Simulation summary

| Compound | Case | Method | Remark | Result |
|---|---|---|---|---|
| SiH3CH3 adsorbed on Si-terminated IrSi(011) (axes b < a < c) carrying 8.9 preadsorbed Cl per nm² | slab cell with a surface area of 1.57 nm² | r2SCAN+rVV10//rev-vdW-DF2 | the same calculation in rev-vdW-DF2 missed its lab check on clean surfaces | adsorption energy (negative if bound) -0.26 eV |
| (Be, Ge)-codoped w-GaN with Be on 16.7% and Ge on 16.7% of cation sites | σ = 0, Ga32Be8Ge8N48 SQS (one configuration), homogeneous P reversal, wurtzite → h-BN-like → inverted wurtzite | LDA | not checked against measurements | switching barrier 462.0 meV per formula unit; energy of the reversed state relative to the start, with the dopants left in place 2.0 meV per formula unit; spontaneous polarization (half the charge switched along c) 142.5 μC/cm² |
| α-quartz SiO2(0001), geminal silanol density 9.7 nm⁻² | band of the symmetric Si-O stretch of OH bonded to Si (2 modes per cell) at the reacting site before the step O-H* + HfCl4 → O-HfCl3* + HCl, 1.4 nm² per periodic cell | r2SCAN+rVV10 | such values missed their lab check in r2SCAN+rVV10; less sure, as it couples to atoms that were held | harmonic wavenumber (intensity-weighted mean) 885 cm-1; harmonic wavenumber with D in place of H 882 cm-1 |
| threefold-coordinated Ga with a dangling bond, bonded to two Sb and one O, near the interface of Al2O3 on the Ga-terminated GaSb(001) surface | 0.0 Å into the GaSb from interface 1, its upper cation-terminated (001) face against Al2O3 | HSE06 | one site in one model | net spin moment (charge state +1) 0.00 μB; length of the Ga atom's shortest bond, to O (charge state +1) 1.783 Å; intrinsic atomic orbital (IAO) charge of the Ga atom (charge state +1) 0.49 e |
| non-crystalline In–Ga–Zn oxide with [In]:[Ga]:[Zn] = 1:3:6 | Zn atom (bonded to 4 O at 1.89 to 2.06 Å), quenched sample no. 7, free of defects | LAK on r2SCAN geometries | such values missed their lab check; a learned potential made the glass | quadrupole coupling C_Q of ⁶⁷Zn 28.0 MHz |
| polar o-Hf0.5Zr0.5O2 co-doped on the cation sublattice with Al (3.12%) and P (3.12%) | stress-free, one Hf15Zr15AlPO64 SQS, monodomain, 1 = long axis, 3 = polarization direction with fluorite as the nonpolar reference | r2SCAN | not checked against measurements | piezoelectric constant d33,f of a clamped film (along c) -4.12 pm/V |
| non-crystalline In–Ga–Zn oxide with [In]:[Ga]:[Zn] = 2:3:1 | H atom (neighbours Ga at 1.71 Å (which has 4 O), In at 2.01 Å (5 O); nearest O at 2.48 and 2.51 Å) at an O vacancy holding one H (charge -1; as H on metal; the missing O was bonded to 1 In and 2 Ga; nearest metals In at 1.8 Å, Ga at 1.8 Å, Ga at 2.4 Å, Zn at 2.8 Å and In at 2.9 Å) | HSE06 on r2SCAN geometries | such values missed their lab check, which had only other elements; a learned potential made the glass; metals trap two of the electrons, and in HSE06 such forms are almost never as stable as charge +1 | quadrupole coupling C_Q of ²H 0.042 MHz; field-gradient asymmetry η 0.80 |
| amorphous La2Si2O7 | one Kr atom, at one cell's bottleneck, in a ring of 5 La, 1 Si and 6 O atoms, centred 1.79 Å from the nearest atom of the undisturbed glass, closest contact Kr to O 2.61 Å | PBE0-D3(BJ) on r2SCAN+rVV10 geometries | not checked against measurements; a learned potential made the glass; bonds of the glass change; the energy may include a settling of the glass; a lower path may be missing | barrier to permeation (highest point of the easiest path through the glass, relative to the free gas) 3.79 eV; barrier to diffusion (highest point of the easiest path through the glass, relative to the lowest site) 3.42 eV |
| Re6 cluster on Pt(111) | most stable three-dimensional or standing geometry | r2SCAN+rVV10 | the program warned about an electronic state | shortest Re-Re distance within the cluster 2.33 Å; shortest distance to a surface Pt atom 2.55 Å; net Bader charge on the cluster 2.09 e; net Hirshfeld spin moment on the cluster 1.8 μB; adhesion energy against the free cluster frozen in this shape (positive if bound) 18.16 eV |
| reaction Ru(EtCp)(dmpd)* → Ru(CH3C(CH)CHC(CH2)CH3)(EtCp)* + H* on Ru(10-15) precovered with 5.9 CO per nm² | 1.69 nm² cell, dmpd: 2,4-dimethylpentadienyl | rev-vdW-DF2 | this method missed its lab check on clean surfaces' barriers; the barrier may be too high, as the path starts above the reactants' lowest state | activation barrier from the adsorbed reactant 0.43 eV; energy of the transition state less that on the clean surface, both relative to the gas 0.41 eV |
| amorphous InGaZnO4 surface carrying 6.9 × 10¹⁴ OH/cm² | band of the O-H stretch of OH bonded to Ga and In (one mode per cell) at the reacting site after the step O-H* + O-HfCl3* → (O)2HfCl2* + HCl (earlier: HfCl4 binds at O-H and loses Cl as HCl), 1.2 nm² per periodic cell | PBEsol | one small patch, and a learned potential made the glass; the product may have lower forms | mean length of the stretching bonds 0.974 Å |
| wurtzite Al0.67Sc0.33N(0001) grown on Mo(110) and capped with W(110), under short-circuit conditions | 8 cation planes thick, ordered alloy with zigzag chains of the rarer cation, bcc Mo and bcc W strained to fit the film, abrupt single-domain model, polarized toward the top interface, planes counted from the interface that the polarization points away from | r2SCAN+rVV10 | not checked against measurements | out-of-plane polar cation-anion offset in cation plane 1 0.54 Å; out-of-plane polar cation-anion offset in cation plane 2 0.51 Å; out-of-plane polar cation-anion offset in cation plane 3 0.52 Å; out-of-plane polar cation-anion offset in cation plane 4 0.52 Å; out-of-plane polar cation-anion offset in cation plane 5 0.52 Å; out-of-plane polar cation-anion offset in cation plane 6 0.52 Å |